Computed values

ZrO2 in the tetragonal P42/nmc phase, in-plane cell vectors of the polar phase's (111) plane scaled by 0% biaxial strain, own orientation of lowest energy by LDA (remark: not checked against measurements) -> tr(ε∞)/3 5.58
SiTi (Pnma), substitutional Al impurity at the Ti site by RPBE (remark: not checked against measurements) -> defect formation energy relative to the lowest-energy Al site at the Ti-rich limit where a native defect becomes spontaneous 4.45 eV, defect formation energy relative to the lowest-energy Al site at the Si-rich limit where a native defect becomes spontaneous 0.00 eV, ΔEf relative to the most stable Al site (midpoint chemical potentials) 1.25 eV
dissociation of an isolated AsH2(OH) molecule into AsH(OH) and H⁻ upon capture of a free electron by B2GP-PLYP-D3(BJ)//ωB97X-D3(BJ) (remark: not checked against measurements) -> Eth (thermochemical, 0 K) 2.33 eV
4H-CSi, Ag interstitial defect, net spin moment: 0 μB for charge +1, 1 μB for charge 0 by r2SCAN (remark: one charge is never the lowest (negative U); one vibration describes it poorly; from an extrapolated curve; such values missed their lab check) -> Huang-Rhys parameter for charge state 0, from the relaxed geometry of charge state +1 60